- aminated m-HfO₂(001) (3.8 μ-NH₂ and 3.8 μ-OH per nm²), reaction O-H* + Ru(tmm)(CO)3 → O-Ru(CO)3(tmm·H)* (Ru(tmm)(CO)3 = tricarbonyl(trimethylenemethane)ruthenium), 1.06 nm² cell: ωB97M-V//r2SCAN+rVV10 (remark: r2SCAN+rVV10 missed its lab check on barriers; a lower path may exist; crowded by its periodic images; the slab has a lower form) transition-state level, with the zero of energy at the separated reactants 2.04 eV
- W(110)-(2×1)-O (0.5 ML, threefold hollow sites), reaction MoCl5 → MoCl4* + Cl*, 1.13 nm² cell, gas at 10 Pa: transition-state theory on rev-vdW-DF2//r2SCAN+rVV10 (remark: this method missed its lab check on sticking probabilities; an upper limit; no saddle was found) log10 of the net rate per site in s⁻¹ at 150 °C, for this reaction in the absence of competing ones 4.2, log10 of the net rate per site in s⁻¹ at 250 °C, for this reaction in the absence of competing ones 4.1, log10 of the net rate per site in s⁻¹ at 350 °C, for this reaction in the absence of competing ones 4.1, log10 of the net rate per site in s⁻¹ at 450 °C, for this reaction in the absence of competing ones 4.1